DFT results

a vanadium–vacancy pair, with V substituting for Mo and the vacancy on the S sublattice, in free-standing single-layer 2H-MoS₂ was studied in rev-vdW-DF2 (remark: such values missed their lab check), where its (+/0) donor level above the valence band equals -0.23 eV, its (+/0) donor level below the conduction band equals 1.96 eV, its (+1/0) charge transition level relative to the vacuum level equals -6.39 eV, its (0/-) acceptor level above the valence band equals 0.69 eV, its (0/-) acceptor level below the conduction band equals 1.04 eV and its (0/-1) charge transition level relative to the vacuum level equals -5.47 eV.
A vacancy on the oxygen sublattice in monoclinic HfO₂ (3-fold Hf-coordinated O site, mean distance 2.08 Å, total magnetic moment 1 μB for q = +1 and 0 μB for q = 0, metastable configuration for q = 0) was studied in HISS (remark: this method missed its lab check), where its (+/0) donor level above the valence band equals 4.76 eV and its (+/0) donor level below the conduction band equals 1.82 eV.
Within G0W0 from r2SCAN + r2SCAN relaxation energies, an interstitial tungsten atom in 4H-SiC (remark: a lower state may be missing; spin-orbit coupling matters here, and is left out; less sure for a partly filled d or f shell; an unsure finite-size correction; the host's gap may be too narrow; not converged with the cell's size; not checked against measurements) is found to have a (3+/2+) triple donor level above the valence band of 0.72 eV.
A carbon-vacancy complex in Si (μ_tot(q = -1) = 1 μB, μ_tot(q = -2) = 0 μB) was studied in DD-r2SCAN (remark: the spin is unsure), where its (-/2-) double acceptor level above the valence band equals 1.03 eV and its (-/2-) double acceptor level below the conduction band equals 0.11 eV.